Computed values

LaPd2Au10 in Fmmm | DFT-r2SCAN | lightness (L*): 80 | a* coordinate in CIELAB color space: 0.00 | CIE b*: 4 | chroma C*: 4
CuHfZrS4 in Imma | DFT-r2SCAN | lightness (L*): 67 | a* coordinate in CIELAB color space: -5 | CIE b*: 8 | chroma C*: 9
Zr3PtS in Cmcm | DFT-r2SCAN | lightness (L*): 80 | a* coordinate in CIELAB color space: -2 | CIE b*: 9 | chroma C*: 9
CaMgRh in Imma | DFT-r2SCAN | lightness (L*): 78 | a* coordinate in CIELAB color space: 0.00 | CIE b*: 2 | chroma C*: 3
La2Au3Ga2 in Cmcm | DFT-r2SCAN | lightness (L*): 79 | a* coordinate in CIELAB color space: -2 | CIE b*: 5 | chroma C*: 5
LaSbTe in Pnma | r²SCAN+rVV10 | lightness (L*): 65 | a* coordinate in CIELAB color space: 5 | CIE b*: -5 | chroma C*: 7
YNi6P4 in P-6m2 | DFT-r2SCAN | lightness (L*): 71 | a* coordinate in CIELAB color space: 1 | CIE b*: 2 | chroma C*: 2
Zr6PtZn in I4/mmm | DFT-r2SCAN | lightness (L*): 83 | a* coordinate in CIELAB color space: 0.00 | CIE b*: 7 | chroma C*: 7
Pd2Pt7GaSb2 in Cmmm | DFT-r2SCAN | lightness (L*): 83 | a* coordinate in CIELAB color space: 0.00 | CIE b*: 1 | chroma C*: 1
Fe2P-type Mn2P | DFT-r2SCAN | lightness (L*): 77 | a* coordinate in CIELAB color space: 0.00 | CIE b*: 5 | chroma C*: 6
MgNiPtGa in I-4m2 | DFT-r2SCAN | lightness (L*): 78 | a* coordinate in CIELAB color space: 5 | CIE b*: 2 | chroma C*: 5
Zr3TiN4 in Pm-3m | DFT-r2SCAN | lightness (L*): 95 | a* coordinate in CIELAB color space: -10 | CIE b*: 31 | chroma C*: 33